formula	case	method	remark	result
amorphous Al₂O₃ with 7.2 OH per 100 Å² of surface	reaction Hf(MeCp)2Me(OMe) → Hf(MeCp)2(OMe)* + Me* (Hf(MeCp)2Me(OMe) = methoxo(methyl)bis(methylcyclopentadienyl)hafnium), 2.22 nm² cell, gas at 10 Pa	transition-state theory on optB88-vdW//r²SCAN+rVV10	r2SCAN+rVV10 missed its lab check on sticking probabilities; includes a rearrangement of the surface; one patch of a glass that a learned potential made; other bonds change too; the product can fall back, so it assumes a further step that takes 1 s; the slab has a lower form; with estimated vibrations	log10(net TOF / s⁻¹) at 150 °C, without competing reactions -9.4; log10(net TOF / s⁻¹) at 250 °C, without competing reactions -11.2; log10(net TOF / s⁻¹) at 350 °C, without competing reactions -12.4; log10(net TOF / s⁻¹) at 450 °C, without competing reactions -13.2
amorphous Si₃N₄ with surface densities of 4.3 NH₂ and 4.3 NH per nm²	reaction N-H* + HfCl4 → N-HfCl3* + HCl at a full inhibitor layer of 1,2-ethanedithiol (bound by ethanedithiol + NH2* → C2H5S2* + NH3; 3.4 per nm²), less one molecule per cell,, 1.16 nm² cell, gas at 10 Pa	transition-state theory on ωB97M-V//r²SCAN+rVV10	not checked against measurements; a lower path may exist; an unconfirmed saddle; its edge-sharing tetrahedra may be unusually reactive; one patch of a glass that a learned potential made; other bonds change too; the reference layer relaxed to a lower form; the slab has a lower form; with estimated vibrations	log10(net TOF / s⁻¹) at 150 °C, without competing reactions -8.7; log10(net TOF / s⁻¹) at 250 °C, without competing reactions -5.0; log10(net TOF / s⁻¹) at 350 °C, without competing reactions -4.1
bare (110) face of tungsten	reaction HfCp(NMe2)3 → C11H22HfN3* + H* (by C-H scission; HfCp(NMe2)3 = (cyclopentadienyl)tris(dimethylamido)hafnium) at a full inhibitor layer of C6H6 (bound by C6H6 → C6H5* + ½ H2; 2.7 per nm²), less one molecule per cell,, 1.48 nm² cell, gas at 10 Pa	transition-state theory on r²SCAN+rVV10	not checked against measurements; assumes that the H is carried off; with estimated vibrations	log10(net TOF / s⁻¹) at 150 °C, without competing reactions -4.0; log10(net TOF / s⁻¹) at 250 °C, without competing reactions -0.7; log10(net TOF / s⁻¹) at 350 °C, without competing reactions 0.0
bare (111) face of copper	reaction [C4H9O3P]H* + Hf(NMe2)4 → [C4H9O3P]Hf(NMe2)3* + HNMe2 (Hf(NMe2)4 = tetrakis(dimethylamido)hafnium) at a full inhibitor layer of butylphosphonic acid (bound by BuPO3H2 → PC4H10O3* + ½ H2; 5.4 per nm²), 1.48 nm² cell, gas at 10 Pa	transition-state theory on rev-vdW-DF2//r²SCAN+rVV10	not checked against measurements; from a constrained structure, not a true saddle; the final products' energy is unknown; with estimated vibrations	log10(net TOF / s⁻¹) at 150 °C, without competing reactions -35.1; log10(net TOF / s⁻¹) at 250 °C, without competing reactions -29.4; log10(net TOF / s⁻¹) at 350 °C, without competing reactions -25.5
amorphous Ta₂O₅ with 4.7 OH per 100 Å² of surface	reaction O-H* + Hf(NMe2)4 → O-Hf(NMe2)3* + HNMe2 (Hf(NMe2)4 = tetrakis(dimethylamido)hafnium) at a full inhibitor layer of aniline (bound by aniline + OH* → C6H6N* + H2O; 3.9 per nm²), less one molecule per cell,, 1.27 nm² cell, gas at 10 Pa	transition-state theory on r²SCAN+rVV10	not checked against measurements; from a constrained structure, not a true saddle; one patch of a glass that a learned potential made; the slab has a lower form; the top may be a constrained point on the way into the layer; with estimated vibrations	log10(net TOF / s⁻¹) at 150 °C, without competing reactions -1.4; log10(net TOF / s⁻¹) at 250 °C, without competing reactions -2.4; log10(net TOF / s⁻¹) at 350 °C, without competing reactions -3.1
bare Ru(0001)	reaction Ru(tmm)(CO)3 → Ru(tmm)(CO)2* + CO* (Ru(tmm)(CO)3 = tricarbonyl(trimethylenemethane)ruthenium) at a full inhibitor layer of C6H6 (bound by C6H6 → C6H6*; 2.5 per nm²), 1.57 nm² cell, gas at 10 Pa	transition-state theory on r²SCAN+rVV10	not checked against measurements; from a constrained structure, not a true saddle; includes a rearrangement of the surface; the inhibitors move aside, over an unknown barrier; the top may be a constrained point on the way into the layer; with estimated vibrations	log10(net TOF / s⁻¹) at 150 °C, without competing reactions -14.0; log10(net TOF / s⁻¹) at 250 °C, without competing reactions -11.5; log10(net TOF / s⁻¹) at 350 °C, without competing reactions -9.8
amorphous TiO₂ with 4.1 OH per 100 Å² of surface	reaction MoO2(acac)2 → MoO2(acac)* + acac* (MoO2(acac)2 = bis(acetylacetonato)dioxomolybdenum), 1.46 nm² cell, gas at 10 Pa	transition-state theory on r²SCAN+rVV10	this method missed its lab check on sticking probabilities; a higher saddle may lie on the way; a lower, reacted state exists; an unconfirmed saddle; an upper limit; crowded by its periodic images; one patch of a glass that a learned potential made; the product can fall back, so it assumes a further step that takes 1 s	log10(net TOF / s⁻¹) at 150 °C, without competing reactions 2.7; log10(net TOF / s⁻¹) at 250 °C, without competing reactions 1.6; log10(net TOF / s⁻¹) at 350 °C, without competing reactions -1.3; log10(net TOF / s⁻¹) at 450 °C, without competing reactions -3.6
a-WO₃ with 4.1 OH/nm² (W native oxide model)	reaction HfI4 → HfI3* + I*, 1.46 nm² cell, gas at 10 Pa	transition-state theory on HSE06-D3(BJ)//r²SCAN+rVV10	r2SCAN+rVV10 missed its lab check on sticking probabilities; from a constrained structure, not a true saddle; one patch of a glass that a learned potential made; the product can fall back, so it assumes a further step that takes 1 s; with estimated vibrations	log10(net TOF / s⁻¹) at 150 °C, without competing reactions -1.6; log10(net TOF / s⁻¹) at 250 °C, without competing reactions -1.5; log10(net TOF / s⁻¹) at 350 °C, without competing reactions -2.7; log10(net TOF / s⁻¹) at 450 °C, without competing reactions -4.4
bare (110) face of molybdenum	reaction MoO2Cl2 → MoO2Cl* + Cl* at a full inhibitor layer of butanal (bound by butanal → C4H7O* + ½ H2; 5.9 per nm²), 1.54 nm² cell, gas at 10 Pa	transition-state theory on r²SCAN+rVV10	not checked against measurements; from a constrained structure, not a true saddle; the adsorbed precursor is ionized, so this holds only at about one per cell; the inhibitors move aside, over an unknown barrier; the product can fall back, so it assumes a further step that takes 1 s; with estimated vibrations	log10(net TOF / s⁻¹) at 250 °C, without competing reactions -19.7; log10(net TOF / s⁻¹) at 400 °C, without competing reactions -18.5; log10(net TOF / s⁻¹) at 550 °C, without competing reactions -17.7
amorphous MoO₃ with an OH density of 4.1 nm⁻², as a model of native Mo oxide	reaction O-H* + MoCl5 → O-MoCl4* + HCl at a full inhibitor layer of aniline (bound by aniline + OH* → C6H6N* + H2O; 2.7 per nm²), less one molecule per cell,, 1.46 nm² cell, gas at 10 Pa	transition-state theory on r²SCAN+rVV10	not checked against measurements; from a constrained structure, not a true saddle; one patch of a glass that a learned potential made; the constraint may raise the top; the separated products may be too high; with estimated vibrations	log10(net TOF / s⁻¹) at 250 °C, without competing reactions 2.9; log10(net TOF / s⁻¹) at 400 °C, without competing reactions 4.0; log10(net TOF / s⁻¹) at 550 °C, without competing reactions 3.7
bare (111) face of platinum	reaction Mo(C6H6)2 → C12H11Mo* + H* (by C-H scission), 1.07 nm² cell, gas at 10 Pa	transition-state theory on rev-vdW-DF2//r²SCAN+rVV10	this method missed its lab check on sticking probabilities; assumes that the H is carried off; crowded by its periodic images; its electronic state is in doubt; the adsorbed molecule has a nearly broken bond	log10(net TOF / s⁻¹) at 150 °C, without competing reactions -0.7; log10(net TOF / s⁻¹) at 250 °C, without competing reactions 2.1; log10(net TOF / s⁻¹) at 350 °C, without competing reactions 3.7; log10(net TOF / s⁻¹) at 450 °C, without competing reactions 4.1
hydroxylated monoclinic HfO2(-111), with 2.3 terminal OH and 2.3 bridging OH per nm²	reaction OH* + aniline → NHPh* + H2O, 1.31 nm² cell, gas at 10 Pa	transition-state theory on r²SCAN+rVV10	this method missed its lab check on sticking probabilities; a lower path may exist; an unconfirmed saddle; with estimated vibrations	log10(net TOF / s⁻¹) at 150 °C, without competing reactions -4.3; log10(net TOF / s⁻¹) at 250 °C, without competing reactions -0.4; log10(net TOF / s⁻¹) at 350 °C, without competing reactions 1.3; log10(net TOF / s⁻¹) at 450 °C, without competing reactions 1.5
amorphous InGaZnO4 with 6.9 OH per nm²	reaction [C6H6N]* + HfCl4 → Cl* + [C6H6N]HfCl3 at a full inhibitor layer of aniline (bound by aniline + OH* → C6H6N* + H2O; 4.3 per nm²), 1.16 nm² cell, gas at 10 Pa	transition-state theory on HSE06-D3(BJ)//r²SCAN+rVV10	not checked against measurements; one patch of a glass that a learned potential made; the slab has a lower form; with estimated vibrations	log10(net TOF / s⁻¹) at 150 °C, without competing reactions -9.4; log10(net TOF / s⁻¹) at 250 °C, without competing reactions -7.8; log10(net TOF / s⁻¹) at 350 °C, without competing reactions -6.7
bare TiN(100) surface	reaction Mo(C6H6)2 → C12H11Mo* + H* (by C-H scission, on the surface's metal atoms), 1.16 nm² cell, gas at 10 Pa	transition-state theory on rev-vdW-DF2//r²SCAN+rVV10	this method missed its lab check on sticking probabilities; a structure isn't fully relaxed	log10(net TOF / s⁻¹) at 150 °C, without competing reactions -4.8; log10(net TOF / s⁻¹) at 250 °C, without competing reactions -3.8; log10(net TOF / s⁻¹) at 350 °C, without competing reactions -3.2; log10(net TOF / s⁻¹) at 450 °C, without competing reactions -2.7
amorphous SiO2 with 4.1 OH per nm²	reaction O-[C3H9Si]* + InCp → O-In* + [C3H9Si]C5H5 (InCp = (cyclopentadienyl)indium) at a full inhibitor layer of (dimethylamino)trimethylsilane (bound by SiMe3(NMe2) + H* → SiC3H9* + C2H7N; 2.8 per nm²), 1.45 nm² cell, gas at 10 Pa	transition-state theory on r²SCAN+rVV10	not checked against measurements; one patch of a glass that a learned potential made; the slab has a lower form; with estimated vibrations	log10(net TOF / s⁻¹) at 150 °C, without competing reactions -23.8; log10(net TOF / s⁻¹) at 250 °C, without competing reactions -19.1; log10(net TOF / s⁻¹) at 350 °C, without competing reactions -15.8
wurtzite-type CoO(0001) surface with a bridging OH coverage of 5.7 nm⁻² (model of the native oxide of Co)	reaction Ru(EtCp)2 → Ru(EtCp)* + EtCp* (Ru(EtCp)2 = bis(ethylcyclopentadienyl)ruthenium), 1.40 nm² cell, gas at 10 Pa	transition-state theory on r²SCAN+rVV10	this method missed its lab check on sticking probabilities; a lower path may exist; the product can fall back, so it assumes a further step that takes 1 s; the saddle covers only part of the step; with estimated vibrations	log10(net TOF / s⁻¹) at 150 °C, without competing reactions -22.2; log10(net TOF / s⁻¹) at 250 °C, without competing reactions -20.7; log10(net TOF / s⁻¹) at 350 °C, without competing reactions -19.6; log10(net TOF / s⁻¹) at 450 °C, without competing reactions -18.9
Cu₂O(100) with 5.6 bridging OH/nm² (model of native copper oxide)	reaction [C2H5O]* + Ru(EtCp)2 → EtCp* + [C2H5O]Ru(EtCp) (Ru(EtCp)2 = bis(ethylcyclopentadienyl)ruthenium) at a full inhibitor layer of ethanol (bound by EtOH + OH* → C2H5O* + H2O; 5.6 per nm²), less one molecule per cell,, 1.43 nm² cell, gas at 10 Pa	transition-state theory on optB88-vdW//r²SCAN+rVV10	not checked against measurements; from a constrained structure, not a true saddle; the final products' energy is unknown; with estimated vibrations	log10(net TOF / s⁻¹) at 150 °C, without competing reactions -46.7; log10(net TOF / s⁻¹) at 250 °C, without competing reactions -37.9; log10(net TOF / s⁻¹) at 350 °C, without competing reactions -31.8
bare C54-TiSi2(001)	reaction MoO2Cl2 → MoO2Cl* + Cl* at a full inhibitor layer of ethanol (bound by EtOH → C2H5O* + H*; 5.1 per nm²), 1.57 nm² cell, gas at 10 Pa	transition-state theory on rev-vdW-DF2//r²SCAN+rVV10	not checked against measurements; from a constrained structure, not a true saddle; the product can fall back, so it assumes a further step that takes 1 s; the slab has a lower form; the top may be a constrained point on the way into the layer; with estimated vibrations	log10(net TOF / s⁻¹) at 250 °C, without competing reactions -3.0; log10(net TOF / s⁻¹) at 400 °C, without competing reactions -5.4; log10(net TOF / s⁻¹) at 550 °C, without competing reactions -7.0
amorphous Si₂N₂O surface terminated with 1.7 NH₂, 3.4 OH and 3.4 NH groups per nm²	reaction N-H* + B2H6 → N-B2H5* + H2, 1.18 nm² cell, gas at 10 Pa	transition-state theory on optB88-vdW//r²SCAN+rVV10	r2SCAN+rVV10 missed its lab check on sticking probabilities; a lower path may exist; its edge-sharing tetrahedra may be unusually reactive; one patch of a glass that a learned potential made; other bonds change too; the slab has a lower form; with estimated vibrations	log10(net TOF / s⁻¹) at 150 °C, without competing reactions -8.7; log10(net TOF / s⁻¹) at 250 °C, without competing reactions -6.9; log10(net TOF / s⁻¹) at 350 °C, without competing reactions -5.6; log10(net TOF / s⁻¹) at 450 °C, without competing reactions -4.6
AlN(0001) with 3/4 ML NH₂ and 1/4 ML NH₃ on the top-layer Al atoms	reaction N-H* + HfCp2Me2 → N-Hf(C5H5)Me2* + CpH (HfCp2Me2 = bis(cyclopentadienyl)dimethylhafnium), 1.00 nm² cell, gas at 10 Pa	transition-state theory on HSE06-D3(BJ)//r²SCAN+rVV10	r2SCAN+rVV10 missed its lab check on sticking probabilities; crowded by its periodic images; other bonds change too; the polar slab has an unscreened field	log10(net TOF / s⁻¹) at 150 °C, without competing reactions -23.0; log10(net TOF / s⁻¹) at 250 °C, without competing reactions -18.9; log10(net TOF / s⁻¹) at 350 °C, without competing reactions -16.1; log10(net TOF / s⁻¹) at 450 °C, without competing reactions -14.1
bare Ta(110)	reaction BuSH → SBu* + H* (by S-H scission; BuSH = butanethiol), 1.23 nm² cell, gas at 10 Pa	transition-state theory on rev-vdW-DF2//r²SCAN+rVV10	this method missed its lab check on sticking probabilities; an upper limit; no saddle was found	log10(net TOF / s⁻¹) at 150 °C, without competing reactions 4.4; log10(net TOF / s⁻¹) at 250 °C, without competing reactions 4.4; log10(net TOF / s⁻¹) at 350 °C, without competing reactions 4.3; log10(net TOF / s⁻¹) at 450 °C, without competing reactions 4.3